compound & space group & case & method & remark & result \\
\hline
NiPd4Mg5 & P4/mmm, no. 123 & Pt atom occupying a Pd lattice site (PtPd) (next to 8 Mg, 1 Ni and 5 Pd), sublattice concentration 1/16 & v2-sregTM & - & density of states within about 0.4 eV of the Fermi energy 0.345 states/eV per atom \\
NbAsSe5 & - & Mo substituting for Nb in a sheet, 1 in 4 & HSE06 & - & density of states within about 0.4 eV of the Fermi energy 0.254 states/eV per atom \\
NbAlCN & P3m1, no. 156 & O atom occupying a C lattice site (OC), sublattice concentration 1/9 & r²SCAN+D3(BJ)-ATM & - & density of states within about 0.4 eV of the Fermi energy 0.383 states/eV per atom \\
Hf2S2SeTe & P1 & P substituting for S (site 2 of 4), 1 in 8 & SOGGA11 & - & density of states within about 0.4 eV of the Fermi energy 0.226 states/eV per atom \\
Ga2La6NO & Fm-3m, no. 225 & neutral La self-interstitial (La_i), 30-atom supercell & r²SCAN & - & density of states within about 0.4 eV of the Fermi energy 0.666 states/eV per atom \\
Sc2FeSiSn & C2/m, no. 12 & neutral Si self-interstitial (Si_i), 30-atom supercell & PBEsol & - & density of states within about 0.4 eV of the Fermi energy 0.666 states/eV per atom \\
AlGa3Ca & I4mm, no. 107 & Cd atom occupying an Al lattice site (CdAl), sublattice concentration 1/9 & PBEsol & - & density of states within about 0.4 eV of the Fermi energy 0.262 states/eV per atom \\
SnAu5 & R32, no. 155 & - & rev-vdW-DF2 & - & density of states within about 0.4 eV of the Fermi energy 0.279 states/eV per atom \\
Ni2CuFe3Pd & P1, no. 1 & - & PBEsol & - & density of states within about 0.4 eV of the Fermi energy 0.865 states/eV per atom; degree of spin polarisation around EF -51.42 %; highest spin moment of any atom 2.702 Bohr magnetons; mixing enthalpy with respect to P-1 PdCu4Ni2 and P-1 PdFe4Ni2 -1.356 meV atom⁻¹ \\
RhMg4Ca & Pmma, no. 51 & neutral Mg vacancy (VMg) (5-fold site), 24-atom supercell & r²SCAN & - & density of states within about 0.4 eV of the Fermi energy 0.502 states/eV per atom \\
AlLa3O & Pm-3m, no. 221 & S atom occupying an O lattice site (SO), sublattice concentration 1/8 & optB86b-vdW & - & density of states within about 0.4 eV of the Fermi energy 0.748 states/eV per atom \\
1T-PtSe2 & P-3m1, no. 164 & Bi atom occupying a Pt lattice site (BiPt), sublattice concentration 1/9 & optB88-vdW & - & density of states within about 0.4 eV of the Fermi energy 0.217 states/eV per atom \\
Cr3Mo2Ta3N4 & P4mm, no. 99 & neutral Ta vacancy (VTa) (site 3 of 3), 48-atom supercell & r²SCAN+rVV10 & doubtful & density of states within about 0.4 eV of the Fermi energy 0.349 states/eV per atom; degree of spin polarisation around EF -5.03 %; net spin magnetization integrated over the cell 7.725 Bohr magnetons; highest spin moment of any atom 2.227 Bohr magnetons \\
Ag2AuVS4 & I-42m & - & r²SCAN & - & density of states within about 0.4 eV of the Fermi energy 0.212 states/eV per atom \\
NiZr4Ge & I422, no. 97 & Sn atom occupying a Ge lattice site (SnGe), sublattice concentration 1/4 & HSEsol & - & density of states within about 0.4 eV of the Fermi energy 0.878 states/eV per atom \\
GaIrCaSrO6 & Cm, no. 8 & - & r²SCAN & - & density of states within about 0.4 eV of the Fermi energy 0.321 states/eV per atom; degree of spin polarisation around EF -80.84 %; highest spin moment of any atom 1.102 Bohr magnetons; mixing enthalpy with respect to C2/m Sr2IrGaO6 and C2/m Ca2IrGaO6 7.663 meV atom⁻¹ \\